Computed values

crystal  symmetry  system  theory  result
Br6K2PTl  R-3  -  DD-RSH-CAM  calculated bandgap 2.55 eV
LiO8  Cm  at 3 GPa  rev-vdW-DF2  density of states within about 0.2 eV of the Fermi energy 0.285 states/eV per atom
ordered In0.6Ga0.4N  I-4m2  -  PET-OMAD-S (machine-learned potential)  formation energy from the elements -0.20 eV atom⁻¹
Pb3SeTe5Zn3  Cm  -  optB88-vdW  conduction-band effective mass 0.20 m_e
ordered Mg0.25Hg0.75S0.75Te0.25  Pmn21  -  DD-PBE0  calculated minimum direct energy gap 1.052 eV
Cd2SnSiBi4  I-42m  -  DFT (LDA)  formation energy from the elements 0.21 eV atom⁻¹
GeMoO2  R-3m  uniaxial strain ∥ [11-20]: -3%  SevenNet-0 (machine-learned potential)  strain-induced change in total energy 1.953 meV per atom; uniaxial stress (tension positive) -1.690 GPa
Al4SrY  I-4m2  -  DFT (r2SCAN)  volume 24.9 A^3/atom
AsVO4  I41/amd  -  DFT-PBEsol  min. optical phonon freq. at Γ (imag. as negative) -227.1 cm⁻¹; average electronic part of the relative permittivity 8.258; directionally averaged long-wavelength refractive index 2.874
NaPoTeTi  R-3m  -  r²SCAN+SOC  density of states within about 0.2 eV of the Fermi energy 0.492 states/eV per atom; largest local magnetic moment (spin contribution) 0.977 μ_B; largest magnitude of the atomic orbital moment μ_L 0.041 μ_B
MgIrGa  I4mm  -1% biaxial strain in the (001) plane  LDA (VWN)  calculated bandgap 0.00 eV
Ti2RhNi  P4/mmm  -  hybrid DFT (HSE06)  formation energy from the elements -0.60 eV atom⁻¹